Calculated properties

CuAu(101)–BaO(001) interface by r2SCAN+rVV10 with HSE06 band edges -> n-type Schottky barrier 1.93 eV
NiSi(011) deposited on Nb5B6(010) by r2SCAN+rVV10 -> work of interfacial separation 4.54 J/m^2, minimum interfacial distance 2.21 Å, work function difference (NiSi minus Nb5B6) 0.80 eV
AlGaN2(100) deposited on Ru(10-11) by r2SCAN+rVV10 (remark: an idealized interface; this method failed its lab check) -> inverse interface capacitance (electronic response only) -1.9 m²/F, ΔEOT (frozen ions) -0.6 Å
V2AlC/CdTe(001) interface by DFT-r2SCAN -> interface energy E_int 0.69 J/m^2
SrNb2O6(101) deposited on Ge4As2Te7(0001) by r2SCAN+rVV10 -> work of interfacial separation 0.29 J/m^2, minimum interfacial distance 2.80 Å, interface dipole potential 0.15 eV
Fm-3m Ir(111) on P42/mnm IrO2(101) by r2SCAN+rVV10 -> work of interfacial separation 3.18 J/m^2, minimum interfacial distance 1.99 Å, work function difference (Ir minus IrO2) 0.26 eV
TaN(11-20) [P-6m2] deposited on SiO2(101) [I-42d] by r2SCAN+rVV10 -> minimum interfacial distance 1.73 Å
amorphous P0.8Mg0.2O2.2 on monolayer MoS2 by dielectric-dependent PBE0 (remark: a learned potential made the glass; this method failed its lab check) -> calculated dielectric film band gap (E_g) 9.172 eV
Zr3Al3C5(0001) deposited on Y2SiO5(20-1) by r2SCAN+rVV10 -> minimum interfacial distance 1.77 Å, interface dipole potential 0.26 eV
Ta(110) deposited on Pb2O3(100) by r2SCAN+rVV10 -> minimum interfacial distance 1.99 Å, interface dipole potential 0.21 eV
ZrGeO4(112) covered by HgCdTe2(100) [zincblende (110)] by r2SCAN+rVV10 with HSE06 band edges -> VBO (HgCdTe2 relative to ZrGeO4) 2.97 eV, CBO (HgCdTe2 relative to ZrGeO4) -2.42 eV
Ca3WO6(001) deposited on Li2Se(110) by r2SCAN+rVV10 -> work of interfacial separation 0.96 J/m^2, minimum interfacial distance 1.87 Å, interface dipole potential -1.21 eV